RPBE predicts that TmAuAl2(010) (#63) has a ΔE_ads(CO) at the RPBE level of -1.15 eV. RPBE predicts that the (110) surface of LiNi3Ga4 (Im-3m) (slab: large) has a ΔE_ads(CO) at the RPBE level of -0.83 eV. RPBE gives Ag4SnSe5(312) (#87) (remark: relaxed again to a volume 10% larger than its try's) a ΔE_ads(CO) at the RPBE level of -0.36 eV. RPBE predicts that Ca2Ni3Ga5(001) (#72) (slab: large) has a ΔE_ads(CO) at the RPBE level of -1.55 eV. RPBE gives TaMoN(001) (#129) a ΔE_ads(CO) at the RPBE level of -0.731 eV. RPBE predicts that Hf2NbAl (Cmcm) (remark: −2.72 eV on another face) has a ΔE_ads(CO) at the RPBE level of -2.253 eV. RPBE gives the (110) surface of Ir2BeAl (Fm-3m) a ΔE_ads(CO) at the RPBE level of -2.072 eV. RPBE gives Pd2InSe3(0001) (#164) (remark: relaxed again to a volume 9% larger than its try's) a ΔE_ads(CO) at the RPBE level of -0.02 eV. RPBE predicts that Hf6CoAl2(11-20) (#189) has a ΔE_ads(CO) at the RPBE level of -2.964 eV. RPBE gives Ta2NbAu2(001) (#139) a ΔE_ads(CO) at the RPBE level of -0.58 eV. RPBE gives In2BiTe(10-17) (#166) (remark: relaxed again to a volume 9% larger than its try's) a ΔE_ads(CO) at the RPBE level of -0.02 eV, a ΔE_ads(COOH) at the RPBE level of -0.01 eV and an E_ads(CO) − E_ads(COOH) (RPBE) of -0.01 eV. RPBE gives ScNbNi6 (#25) (remark: −1.95 eV and −1.72 eV on other faces) a ΔE_ads(CO) at the RPBE level of -1.62 eV. RPBE gives Zr4CuAl(103) (#123) a ΔE_ads(CO) at the RPBE level of -2.92 eV. RPBE predicts that Y2Ru(211) (#140) has a ΔE_ads(CO) at the RPBE level of -2.131 eV. RPBE predicts that Rh3Te4(20-1) (#12) has a ΔE_ads(CO) at the RPBE level of -1.01 eV, a ΔE_ads(COOH) at the RPBE level of -0.01 eV and an E_ads(CO) − E_ads(COOH) (RPBE) of -1.00 eV. RPBE predicts that HoRhSn(10-10) (#189) has a ΔE_ads(CO) at the RPBE level of -1.52 eV. RPBE predicts that TiMoAs2(011) (#26) has a ΔE_ads(CO) at the RPBE level of -1.823 eV. RPBE gives the (103) surface of TlSn2Se3 (Immm) (remark: relaxed again to a volume 9% larger than its try's) a ΔE_ads(CO) at the RPBE level of -0.02 eV, a ΔE_ads(COOH) at the RPBE level of 0.13 eV and an E_ads(CO) − E_ads(COOH) (RPBE) of -0.15 eV. RPBE predicts that Zr2CuGe2 (#12) has a ΔE_ads(CO) at the RPBE level of -0.916 eV. RPBE gives Pd3Te4(0001) (#166) a ΔE_ads(CO) at the RPBE level of -0.01 eV, a ΔE_ads(COOH) at the RPBE level of 0.51 eV and an E_ads(CO) − E_ads(COOH) (RPBE) of -0.52 eV. RPBE predicts that Mo5Mn6Si8(100) (#62) has a ΔE_ads(CO) at the RPBE level of -1.44 eV. RPBE gives CaPd2Au3(10-10) (#191) a ΔE_ads(CO) at the RPBE level of -0.83 eV. RPBE predicts that ScMn6Sn6(0001) (#191) has a ΔE_ads(CO) at the RPBE level of -1.14 eV, a ΔE_ads(COOH) at the RPBE level of -0.11 eV and an E_ads(CO) − E_ads(COOH) (RPBE) of -1.02 eV. RPBE predicts that the (010) surface of TlPb2Se3 (Immm) (remark: relaxed again to a volume 10% larger than its try's) has a ΔE_ads(CO) at the RPBE level of -0.03 eV. RPBE predicts that Zr2Fe3Ir(02-21) (#166) has a ΔE_ads(CO) at the RPBE level of -2.203 eV. RPBE gives the (021) surface of Hg2InBi5 (Cm) (remark: relaxed again to a c axis 12% longer than its try's) a ΔE_ads(CO) at the RPBE level of -0.02 eV. RPBE predicts that Mn2Pd3(105) (#139) has a ΔE_ads(CO) at the RPBE level of -0.91 eV, a ΔE_ads(COOH) at the RPBE level of -0.37 eV and an E_ads(CO) − E_ads(COOH) (RPBE) of -0.54 eV. RPBE predicts that NbW2B4(112) (#71) has a ΔE_ads(CO) at the RPBE level of -1.478 eV. RPBE predicts that SrInBi2(111) (#123) (remark: relaxed again to a volume 9% larger than its try's) has a ΔE_ads(CO) at the RPBE level of -0.24 eV. RPBE predicts that NaPb2Se3(103) (#71) (remark: relaxed again to a volume 10% larger than its try's) has a ΔE_ads(CO) at the RPBE level of -0.09 eV. RPBE predicts that the (0001) surface of Bi3Te4 (R-3m) has a ΔE_ads(CO) at the RPBE level of -0.01 eV, a ΔE_ads(COOH) at the RPBE level of 0.28 eV and an E_ads(CO) − E_ads(COOH) (RPBE) of -0.29 eV. RPBE gives Sb3Se4(001) (#12) a ΔE_ads(CO) at the RPBE level of -0.01 eV.